DFT results

Crystal; Symmetry; System; Functional; Remark; Formation energy [eV]
F2 H1 Li1; R3̄m; neutral vacant hydrogen site (VH), -2% biaxial strain in the (0001) plane of the ordered structure, 32-atom supercell, referenced to the pure elements; SevenNet-0+D3(BJ) (machine-learned potential); -; 2.57
zinc-blende SiGe; F-43m; neutral Si vacancy, 54-atom cell, Si-rich; DFT-PBE; doubtful: it includes the strain energy of another functional's geometry; 1.77
GaAlN2; P3m1; neutral N vacancy (next to 1 Al and 3 Ga), 32-atom cell, from the pure elements; PET-OMat-S+D3(BJ) (machine-learned potential); -; 3.40
La1 O8 P2 Y1; I4̄m2; neutral vacant oxygen site (VO) (site 1 of 2), 36-atom supercell, referenced to the pure elements; MACE-MPA-0 (machine-learned potential); -; 5.14
ordered CdS₀.₅Se₀.₅; Cm; neutral vacant sulfur site (VS) (site 1 of 3), 36-atom supercell, referenced to the pure elements; DFT-r2SCAN; -; 3.05
CuO; P42/mmc; neutral Cu vacancy, 32-atom cell, O-rich; MACE-MPA-0 (machine-learned potential); -; -0.15
C15 MgZn₂; -; neutral vacant zinc site (VZn), in the magnesium-rich limit, using a cell of 24 atoms; DFT-PBE; -; 0.27
SbI3; P-31m; neutral I vacancy, 24-atom cell, I-rich; revPBE+D3(BJ); -; 2.42
B2 ScCu; Pm-3m; neutral Sc vacancy, 32-atom cell, Cu-rich; MACE-MPA-0 (machine-learned potential); -; 1.75
Ga6P3As2Sb; P3m1; neutral Ga vacancy (next to 1 As and 3 P), 36-atom cell, from the pure elements; PET-OMat-S (machine-learned potential); -; 3.18
Bi1 Sb3 Se6; -; neutral bismuth-on-antimony antisite defect (BiSb) (site 1 of 3) in a sheet, 20-atom supercell, referenced to the pure elements; PET-OMat-S (machine-learned potential); -; -0.31
2H-ScCuO₂; P6₃/mmc; neutral vacant oxygen site (VO), 32-atom supercell, referenced to the pure elements; SevenNet-l3i5 (machine-learned potential); -; 5.37